First-principles data

Task: estimate the DFT-PBEsol result for a neutral Zn self-interstitial in Zn5MgS5Se in R3m (36-atom supercell, elemental reference states) (remark: doubtful: it relaxed to a cell whose proportions differ from the given one's by over 8%).
Answer: ΔE_f 2.49 eV

Q: What does r²SCAN+rVV10 give for the Ag2RhSr4 (110) surface in C2/m (t_film = 8.8 Å) (remark: doubtful: it includes the strain energy of another functional's geometry)?
A: The surface energy γ is 0.72 J/m2.

Q: What does DFT (r2SCAN) give for the neutral H interstitial in CuIrBa2O6 in I4/m (30 atoms/cell) (remark: not the ground state)?
A: The max. displacement of host atoms is 0.325 Å.

Q: What does DFT-PBEsol give for Zn2MnPN4 in Fmm2?
A: The largest on-site spin moment is 3.190 μB.

Task: estimate the HSE12 result for NiAl2 in I4/mmm.
Answer: DOS within ~0.4 eV of E_F 0.279 states/eV per atom

Task: estimate the DFT-PBEsol result for Au substituting for Ni (site 2 of 3) in Ba6Ni5O15 in R32 (1 in 5).
Answer: net μ_spin per cell 3 μB and largest on-site spin moment 1.458 μB

Q: What does DFT (LDA) give for a substitutional N impurity at the C site (site 2 of 5) in Si8C7Ge in Pmm2 (1 out of 14)?
A: The DOS within ~0.4 eV of E_F is 0.107 states/eV per atom.

Q: What does vdW-DF-cx give for SnGaPb7 in P312?
A: The DOS within ~0.4 eV of E_F is 0.445 states/eV per atom.

Q: What does BEEF-vdW give for In2Pt9Mo in P4/mmm?
A: The DOS within ~0.4 eV of E_F is 0.634 states/eV per atom.

Task: estimate the DFT (r2SCAN) result for a substitutional P impurity at the B site (6-fold site) in Ru6Nb7B8 in P6/m (1 out of 16).
Answer: DOS within ~0.4 eV of E_F 0.425 states/eV per atom

Task: estimate the DFT-PBEsol result for Al6Fe in Cmcm.
Answer: R(589 nm) 62.58 %, refractive index at 589 nm 4.864, k at 589 nm 4.196, refractive index at 193 nm 0.479 and k at 193 nm 2.540

Q: What does DFT-PBEsol give for a film, in (101) orientation, of ZnMo2Ti3 (slab thickness ca. 9 Å, Miller indices {310} in the underlying cubic lattice, Nb substitution at the outermost Ti positions)?
A: The mean nearest-neighbor separation is 2.584 Å, the thickness between the outermost atoms is 7.543 Å and the d_NN between a substituted site and the rest of the film is 2.480 Å.

Task: estimate the mBEEF result for the neutral H interstitial in IrCuGeS4 in Imma (28-atom supercell, elemental reference states) (remark: doubtful: it includes the strain energy of another functional's geometry).
Answer: ΔE_f 1.55 eV

Task: estimate the DFT (r2SCAN) result for Ru4Ca4BC3 in I4mm.
Answer: ρ 4.386 g cm⁻³, mean nearest-neighbor separation 2.397 Å, length of lattice vector a 5.343 Å, length of lattice vector c 16.22 Å, mean B–neighbor distance (4 nearest neighbors) 2.116 Å and mean C–neighbor distance (4 nearest neighbors) 2.063 Å

Task: estimate the PET-MAD-S 1.6 (machine-learned potential) result for Sn substituting for Al (next to 5 Al, 4 Ni, 4 Ru and 1 Ti) in TiRu2NiAl2 in P4mm (1 in 8).
Answer: energy of substitution 1.29 eV

Task: estimate the optB88-vdW+U result for a substitutional Ru impurity at the Mg site in MgB4 (magnesium tetraboride) in Pnma (1 out of 8) (remark: doubtful: the moment doesn't fit the electron count, so bands are partly filled on this k-mesh).
Answer: net μ_spin per cell 0.888 μB and largest on-site spin moment 0.668 μB